Task: estimate the HSE03 result for Ti2Cd (P63/mmc, no. 194).
Answer: aggregate shear-wave velocity VS 2.729 km s⁻¹ and Debye characteristic temperature from elastic data 343.3 K

Task: estimate the GGA-PBEsol result for CeNi (Cmcm, no. 63).
Answer: aggregate shear-wave velocity VS 1.035 km s⁻¹ and Debye characteristic temperature from elastic data 130.9 K

Q: What does PET-OMAD-S (machine-learned potential) give for Pb3SSe2 (C2/m, no. 12) (ordered variant in C2/m)?
A: The aggregate shear-wave velocity VS is 1.687 km s⁻¹ and the Debye characteristic temperature from elastic data is 185.8 K.

Task: estimate the GGA-PBEsol result for MnCo7 (P-6m2, no. 187) (remark: doubtful).
Answer: aggregate shear-wave velocity VS 3.700 km s⁻¹ and Debye characteristic temperature from elastic data 562.7 K

Q: What does MACE-MPA-0 (machine-learned potential) give for Ba4TeSI2 (P-1, no. 2)?
A: The aggregate shear-wave velocity VS is 1.622 km s⁻¹ and the Debye characteristic temperature from elastic data is 157.0 K.

Task: estimate the PET-OMAD-S (machine-learned potential) result for ordered Ba0.25Ca0.75Se (Imma, no. 74).
Answer: aggregate shear-wave velocity VS 2.567 km s⁻¹ and Debye characteristic temperature from elastic data 278.9 K

Task: estimate the vdW-DF2 result for Si3CSe8 (C2, no. 5).
Answer: aggregate shear-wave velocity VS 1.333 km s⁻¹ and Debye characteristic temperature from elastic data 141.0 K

Q: What does GGA-PBEsol give for UCu2Si2 (I4/mmm, no. 139)?
A: The aggregate shear-wave velocity VS is 2.908 km s⁻¹ and the Debye characteristic temperature from elastic data is 389.7 K.

Q: What does r²SCAN give for CsAlTe2 (C2/c, no. 15)?
A: The aggregate shear-wave velocity VS is 1.187 km s⁻¹ and the Debye characteristic temperature from elastic data is 113.2 K.

Task: estimate the r²SCAN result for RbV2S2O (P4/mmm, no. 123).
Answer: aggregate shear-wave velocity VS 3.172 km s⁻¹ and Debye characteristic temperature from elastic data 393.1 K

Q: What does GGA-PBEsol give for RbHg2AlTe4 (I222, no. 23)?
A: The aggregate shear-wave velocity VS is 1.185 km s⁻¹ and the Debye characteristic temperature from elastic data is 119.4 K.

Q: What does SevenNet-0 (machine-learned potential) give for TlRuCrO6 (P-31c, no. 163)?
A: The aggregate shear-wave velocity VS is 1.567 km s⁻¹ and the Debye characteristic temperature from elastic data is 229.2 K.

Q: What does r²SCAN give for Ga2AlN3 (C222, no. 21)?
A: The aggregate shear-wave velocity VS is 4.734 km s⁻¹ and the Debye characteristic temperature from elastic data is 702.2 K.

Q: What does GGA-PBEsol give for CsAgO2 (Pmmm, no. 47)?
A: The aggregate shear-wave velocity VS is 1.912 km s⁻¹ and the Debye characteristic temperature from elastic data is 237.7 K.

Task: estimate the PET-MAD-S 1.6 (machine-learned potential) result for Cu2CdGeS4 (P1).
Answer: aggregate shear-wave velocity VS 2.392 km s⁻¹ and Debye characteristic temperature from elastic data 295.3 K

Q: What does GGA-PBEsol give for WRh3 (I4/mmm)?
A: The aggregate shear-wave velocity VS is 3.420 km s⁻¹ and the Debye characteristic temperature from elastic data is 471.2 K.

Q: What does r²SCAN give for ordered FeAl1.5Ga0.5 (C2, no. 5)?
A: The aggregate shear-wave velocity VS is 4.069 km s⁻¹ and the Debye characteristic temperature from elastic data is 579.3 K.

Task: estimate the SevenNet-0 (machine-learned potential) result for MgHgTe2 (Aem2).
Answer: aggregate shear-wave velocity VS 1.408 km s⁻¹ and Debye characteristic temperature from elastic data 143.2 K

Q: What does LDA give for ZrZnInAl (Pmmm, no. 47)?
A: The aggregate shear-wave velocity VS is 3.225 km s⁻¹ and the Debye characteristic temperature from elastic data is 410.9 K.

Q: What does r²SCAN give for Ta2CrGe3C6 (P3m1, no. 156)?
A: The aggregate shear-wave velocity VS is 3.495 km s⁻¹ and the Debye characteristic temperature from elastic data is 497.1 K.

Task: estimate the r²SCAN result for Cs2PbCl4 (C2/m, no. 12).
Answer: aggregate shear-wave velocity VS 1.503 km s⁻¹ and Debye characteristic temperature from elastic data 152.0 K

Q: What does r²SCAN give for HfCr4Zn3 (P4/mmm, no. 123) (remark: not the ground state)?
A: The aggregate shear-wave velocity VS is 2.674 km s⁻¹ and the Debye characteristic temperature from elastic data is 355.4 K.

Q: What does GGA-PBEsol give for FeCu7 (I4/mmm)?
A: The aggregate shear-wave velocity VS is 2.572 km s⁻¹ and the Debye characteristic temperature from elastic data is 382.2 K.

Task: estimate the HSE result for LaY4 (I4/m, no. 87).
Answer: aggregate shear-wave velocity VS 1.912 km s⁻¹ and Debye characteristic temperature from elastic data 194.9 K